{"formula": "tetragonal InGaSb2 (001) [zincblende (100)] with a cubic Ti3InN (100) overlayer", "xc": "r²SCAN+rVV10", "remark": "this method failed a lab check: work of separation", "work per unit area to separate the interface into two free surfaces [J/m^2]": 2.16}